Simulation summary

Crystal; Symmetry; Functional; Result
HfPd6Zn5; Cmmm; r²SCAN; "plasma frequency 4.60 eV; √⟨v_F²⟩ 6.89 ×10⁵ m/s; figure of merit ρ_0λ 16.7 ×10⁻¹⁶ Ω m²; min. plasma freq. 2.89 eV; largest principal plasma frequency 6.07 eV; ρ × λ (best axis) 10.0 ×10⁻¹⁶ Ω m²"
tetragonal AgCu3Ti8; P4/mmm, No. 123; r²SCAN; "plasma frequency 3.02 eV; √⟨v_F²⟩ 3.31 ×10⁵ m/s; figure of merit ρ_0λ 19.0 ×10⁻¹⁶ Ω m²; min. plasma freq. 2.37 eV; largest principal plasma frequency 3.29 eV; ρ × λ (best axis) 15.5 ×10⁻¹⁶ Ω m²"
monoclinic Zn2Cu2IrNi2; C2/m, No. 12; r²SCAN; "plasma frequency 4.20 eV; √⟨v_F²⟩ 4.19 ×10⁵ m/s; figure of merit ρ_0λ 13.1 ×10⁻¹⁶ Ω m²; min. plasma freq. 3.31 eV; largest principal plasma frequency 4.80 eV; ρ × λ (best axis) 10.9 ×10⁻¹⁶ Ω m²"
orthorhombic AuRh3La4; Pmm2, No. 25; r²SCAN; "plasma frequency 3.75 eV; √⟨v_F²⟩ 4.79 ×10⁵ m/s; figure of merit ρ_0λ 17.5 ×10⁻¹⁶ Ω m²; min. plasma freq. 3.32 eV; largest principal plasma frequency 4.02 eV; ρ × λ (best axis) 15.7 ×10⁻¹⁶ Ω m²"
orthorhombic InCu2Y; Pmma, No. 51; r²SCAN; "plasma frequency 3.75 eV; √⟨v_F²⟩ 4.18 ×10⁵ m/s; figure of merit ρ_0λ 16.0 ×10⁻¹⁶ Ω m²; min. plasma freq. 3.08 eV; largest principal plasma frequency 4.26 eV; ρ × λ (best axis) 12.1 ×10⁻¹⁶ Ω m²"
orthorhombic RuCoMg2P2; Ibam, No. 72; r²SCAN; "plasma frequency 2.55 eV; √⟨v_F²⟩ 2.78 ×10⁵ m/s; figure of merit ρ_0λ 22.9 ×10⁻¹⁶ Ω m²; min. plasma freq. 2.26 eV; largest principal plasma frequency 2.77 eV; ρ × λ (best axis) 20.1 ×10⁻¹⁶ Ω m²"
orthorhombic Ga3PdLa6; Pnnm, No. 58; r²SCAN; "plasma frequency 1.76 eV; √⟨v_F²⟩ 2.04 ×10⁵ m/s; figure of merit ρ_0λ 34.9 ×10⁻¹⁶ Ω m²; min. plasma freq. 1.58 eV; largest principal plasma frequency 1.85 eV; ρ × λ (best axis) 32.2 ×10⁻¹⁶ Ω m²"
cubic InZnSrBa; F-43m, No. 216; r²SCAN; "plasma frequency 4.22 eV; √⟨v_F²⟩ 5.00 ×10⁵ m/s; figure of merit ρ_0λ 16.0 ×10⁻¹⁶ Ω m²"
YPd3Pt2; R-3m; r²SCAN; "plasma frequency 4.06 eV; √⟨v_F²⟩ 4.14 ×10⁵ m/s; figure of merit ρ_0λ 14.3 ×10⁻¹⁶ Ω m²; min. plasma freq. 2.85 eV; largest principal plasma frequency 4.55 eV; ρ × λ (best axis) 11.7 ×10⁻¹⁶ Ω m²"
tetragonal Zn3PdY4; P4/mmm, No. 123; r²SCAN; "plasma frequency 3.75 eV; √⟨v_F²⟩ 4.02 ×10⁵ m/s; figure of merit ρ_0λ 15.1 ×10⁻¹⁶ Ω m²; min. plasma freq. 2.97 eV; largest principal plasma frequency 4.08 eV; ρ × λ (best axis) 13.2 ×10⁻¹⁶ Ω m²"
orthorhombic AuLa3; Pnma, No. 62; r²SCAN; "plasma frequency 1.88 eV; √⟨v_F²⟩ 2.25 ×10⁵ m/s; figure of merit ρ_0λ 33.4 ×10⁻¹⁶ Ω m²; min. plasma freq. 1.74 eV; largest principal plasma frequency 1.97 eV; ρ × λ (best axis) 29.7 ×10⁻¹⁶ Ω m²"
monoclinic Al4Ti2Zr3; C2/m, No. 12; r²SCAN; "plasma frequency 1.71 eV; √⟨v_F²⟩ 2.07 ×10⁵ m/s; figure of merit ρ_0λ 37.2 ×10⁻¹⁶ Ω m²; min. plasma freq. 1.31 eV; largest principal plasma frequency 1.88 eV; ρ × λ (best axis) 29.5 ×10⁻¹⁶ Ω m²"
orthorhombic Ru2La3Ge7; Cmmm, No. 65; r²SCAN; "plasma frequency 3.07 eV; √⟨v_F²⟩ 4.31 ×10⁵ m/s; figure of merit ρ_0λ 24.2 ×10⁻¹⁶ Ω m²; min. plasma freq. 2.10 eV; largest principal plasma frequency 3.57 eV; ρ × λ (best axis) 18.9 ×10⁻¹⁶ Ω m²"
Ca4Ga3Si; Pmm2; r²SCAN; "plasma frequency 2.98 eV; √⟨v_F²⟩ 4.06 ×10⁵ m/s; figure of merit ρ_0λ 24.3 ×10⁻¹⁶ Ω m²; min. plasma freq. 1.87 eV; largest principal plasma frequency 3.78 eV; ρ × λ (best axis) 17.4 ×10⁻¹⁶ Ω m²"
cubic AlCu6Ca12; Im-3, No. 204; r²SCAN; "plasma frequency 2.32 eV; √⟨v_F²⟩ 2.88 ×10⁵ m/s; figure of merit ρ_0λ 28.3 ×10⁻¹⁶ Ω m²"
hexagonal Ga3NiMg3Ge2; P-62m, No. 189; r²SCAN; "plasma frequency 4.56 eV; √⟨v_F²⟩ 9.43 ×10⁵ m/s; figure of merit ρ_0λ 23.2 ×10⁻¹⁶ Ω m²; min. plasma freq. 3.77 eV; largest principal plasma frequency 5.82 eV; ρ × λ (best axis) 15.0 ×10⁻¹⁶ Ω m²"
cubic InAg4Sc; F-43m, No. 216; r²SCAN; "plasma frequency 1.50 eV; √⟨v_F²⟩ 3.65 ×10⁵ m/s; figure of merit ρ_0λ 99.8 ×10⁻¹⁶ Ω m²"
tetragonal RuFe2ScC; P4/mmm, No. 123; r²SCAN; "plasma frequency 3.10 eV; √⟨v_F²⟩ 3.67 ×10⁵ m/s; figure of merit ρ_0λ 19.7 ×10⁻¹⁶ Ω m²; min. plasma freq. 2.30 eV; largest principal plasma frequency 3.43 eV; ρ × λ (best axis) 16.1 ×10⁻¹⁶ Ω m²"
Pd3HgH; Pm-3m; r²SCAN; "plasma frequency 5.27 eV; √⟨v_F²⟩ 4.77 ×10⁵ m/s; figure of merit ρ_0λ 10.4 ×10⁻¹⁶ Ω m²"
hexagonal Sn2RuSc6; P-62m, No. 189; r²SCAN; "plasma frequency 1.74 eV; √⟨v_F²⟩ 2.50 ×10⁵ m/s; figure of merit ρ_0λ 44.8 ×10⁻¹⁶ Ω m²; min. plasma freq. 1.26 eV; largest principal plasma frequency 2.42 eV; ρ × λ (best axis) 24.1 ×10⁻¹⁶ Ω m²"
Cr3Si-type HgZr3; -; r²SCAN; "plasma frequency 3.46 eV; √⟨v_F²⟩ 3.74 ×10⁵ m/s; figure of merit ρ_0λ 16.5 ×10⁻¹⁶ Ω m²"
hexagonal Bi2IrY6; P-62m, No. 189; r2SCAN+rVV10; "plasma frequency 1.86 eV; √⟨v_F²⟩ 2.86 ×10⁵ m/s; figure of merit ρ_0λ 43.5 ×10⁻¹⁶ Ω m²; min. plasma freq. 1.41 eV; largest principal plasma frequency 2.54 eV; ρ × λ (best axis) 25.8 ×10⁻¹⁶ Ω m²"
orthorhombic CoTa; Pnma, No. 62; r²SCAN; "plasma frequency 1.82 eV; √⟨v_F²⟩ 2.36 ×10⁵ m/s; figure of merit ρ_0λ 39.1 ×10⁻¹⁶ Ω m²; min. plasma freq. 1.45 eV; largest principal plasma frequency 2.06 eV; ρ × λ (best axis) 34.9 ×10⁻¹⁶ Ω m²"
trigonal Ti3Hf2N4; P-3m1, No. 164; r²SCAN; "plasma frequency 4.05 eV; √⟨v_F²⟩ 4.42 ×10⁵ m/s; figure of merit ρ_0λ 13.9 ×10⁻¹⁶ Ω m²; min. plasma freq. 3.82 eV; largest principal plasma frequency 4.47 eV; ρ × λ (best axis) 11.5 ×10⁻¹⁶ Ω m²"
orthorhombic Co4Ba2Ge3As; Amm2, No. 38; r²SCAN; "plasma frequency 2.27 eV; √⟨v_F²⟩ 3.97 ×10⁵ m/s; figure of merit ρ_0λ 39.0 ×10⁻¹⁶ Ω m²; min. plasma freq. 1.29 eV; largest principal plasma frequency 2.91 eV; ρ × λ (best axis) 25.5 ×10⁻¹⁶ Ω m²"
cubic FeMnHf2; Fm-3m, No. 225; r²SCAN; "plasma frequency 5.39 eV; √⟨v_F²⟩ 4.28 ×10⁵ m/s; figure of merit ρ_0λ 8.04 ×10⁻¹⁶ Ω m²; spin polarization of the current 26 %"
LaRhSi; Pnma; r²SCAN; "plasma frequency 1.45 eV; √⟨v_F²⟩ 2.67 ×10⁵ m/s; figure of merit ρ_0λ 67.1 ×10⁻¹⁶ Ω m²; min. plasma freq. 1.41 eV; largest principal plasma frequency 1.50 eV; ρ × λ (best axis) 61.7 ×10⁻¹⁶ Ω m²"
orthorhombic CuPtFe2; Cmmm, No. 65; r²SCAN; "plasma frequency 6.26 eV; √⟨v_F²⟩ 6.25 ×10⁵ m/s; figure of merit ρ_0λ 9.34 ×10⁻¹⁶ Ω m²; min. plasma freq. 6.16 eV; largest principal plasma frequency 6.36 eV; ρ × λ (best axis) 8.39 ×10⁻¹⁶ Ω m²"
rhombohedral AgNaCl3; R-3c, No. 167; r²SCAN; "plasma frequency 2.78 eV; √⟨v_F²⟩ 4.57 ×10⁵ m/s; figure of merit ρ_0λ 30.2 ×10⁻¹⁶ Ω m²; min. plasma freq. 2.70 eV; largest principal plasma frequency 2.92 eV; ρ × λ (best axis) 27.9 ×10⁻¹⁶ Ω m²"
tetragonal Ga2Co3Ti; P4/mmm, No. 123; r²SCAN; "plasma frequency 3.69 eV; √⟨v_F²⟩ 4.76 ×10⁵ m/s; figure of merit ρ_0λ 17.8 ×10⁻¹⁶ Ω m²; min. plasma freq. 1.18 eV; largest principal plasma frequency 4.45 eV; ρ × λ (best axis) 12.4 ×10⁻¹⁶ Ω m²"
Hf4Nb2C3P3; C2/c; r²SCAN; "plasma frequency 3.23 eV; √⟨v_F²⟩ 4.75 ×10⁵ m/s; figure of merit ρ_0λ 23.0 ×10⁻¹⁶ Ω m²; min. plasma freq. 2.19 eV; largest principal plasma frequency 3.68 eV; ρ × λ (best axis) 17.8 ×10⁻¹⁶ Ω m²"
orthorhombic RhNi6Fe5; Cmmm, No. 65; r²SCAN; "plasma frequency 5.85 eV; √⟨v_F²⟩ 5.15 ×10⁵ m/s; figure of merit ρ_0λ 9.27 ×10⁻¹⁶ Ω m²; min. plasma freq. 5.73 eV; largest principal plasma frequency 5.91 eV; ρ × λ (best axis) 8.47 ×10⁻¹⁶ Ω m²"